Calculated properties

Calculations on an S vacancy near the interface of amorphous HfO2 on monolayer MoS2 (1.5 Å into the monolayer MoS2 from interface 1, at a site bonded to 3 Mo) with HSE06+D3(BJ) (remark: one site in one model; this method missed its lab check) yield an isotropic Mo-95 hyperfine coupling of the atom with the most spin (charge state +1) of -24.6 MHz.